DFT results

| Formula | Symmetry | Functional | Remark | Enthalpy of mixing ΔH_mix from the P-3m1 end members CsRbZrF6 and KRbZrF6 [meV/atom] |
|---|---|---|---|---|
| CsKRb2Zr2F12 | P3m1 | TPSS | doubtful: it includes the strain energy of another functional's geometry | 0.955 |